DFT results

Task: estimate the OFR2 result for hexagonal SbS (space group P6₃mc, hexagonal) (remark: doubtful).
Answer: density of states within about 0.2 eV of the Fermi level 0.805 states/eV per atom and mean Fermi velocity 4.498 10⁵ m/s

Q: What does LDA give for tetragonal SrAg₆As₂ (space group P4/mmm, tetragonal) (at 3 GPa)?
A: The density of states within about 0.2 eV of the Fermi level is 0.340 states/eV per atom.

Task: estimate the rSCAN result for BaAlBr6 (space group Fm-3m) (at 6 GPa).
Answer: density of states within about 0.2 eV of the Fermi level 0.982 states/eV per atom

Q: What does MS2 give for orthorhombic lithium ozonide (space group Imm2, orthorhombic) (+3.6% shear strain between [010] and [100])?
A: The density of states within about 0.2 eV of the Fermi level is 0.192 states/eV per atom and the mean Fermi velocity is 3.475 10⁵ m/s.

Task: estimate the PBEsol result for monoclinic Y₂PdSi (space group P2₁/m, monoclinic).
Answer: density of states within about 0.2 eV of the Fermi level 0.553 states/eV per atom

Task: estimate the optB88-vdW result for monoclinic ZrTaSnS₆ (space group Cm, monoclinic).
Answer: density of states within about 0.2 eV of the Fermi level 0.271 states/eV per atom

Q: What does MS-PBEl give for trigonal Zr₂TiSe₃Te₃ (space group P3m1, trigonal)?
A: The density of states within about 0.2 eV of the Fermi level is 0.263 states/eV per atom.

Q: What does optB88-vdW give for hexagonal Cu₃Bi (space group P6₃/mmc, hexagonal)?
A: The density of states within about 0.2 eV of the Fermi level is 0.304 states/eV per atom.